Simulation summary

monoclinic ZrO2 (P21/c, No. 14), Rh_{Zr} center, charge +1, spin 1, about C1 symmetry, nucleus: Zr with 7 O at 2.03 to 2.32 Å, 3.45 Å from the atom with the most spin
functional: DD-PBE0 on HSE06 geometries
remark: hardly checked against measurements for such a metal; the isotropic part lacks core polarization
anisotropic component (A∥ − A_iso)/2 of the ⁹¹Zr hyperfine tensor: -0.75 MHz